Computed values

hybrid DFT (HSE06) run on threefold-coordinated Si atom with one dangling bond and three O neighbours, near the interface between SiO2 and Si(110), 4.3 Å into the amorphous SiO2 from interface 2, total charge 0, reaction: Si-H + H2O → Si-OH + H2 (remark: one path at one site in one model; may include a change elsewhere in the stack; the reactants have a lower arrangement; not checked against measurements) finished: forward reaction barrier = 0.90 eV, ΔE_rxn = -1.21 eV
hybrid DFT (HSE06) run on unsaturated bond on a Ga atom bonded to three As atoms, close to the interface of HfO2 on GaAs(110), 1.0 Å into the GaAs from interface 1, the upper (110) face of GaAs against HfO2, total charge 0, reaction: Ga-H → bare Ga + H in a nearby bond (remark: one path at one site in one model; the bonds that change differ from those named; not checked against measurements) finished: forward reaction barrier = 1.80 eV, back-reaction barrier, Eb,rev = 0.63 eV, ΔE_rxn = 1.17 eV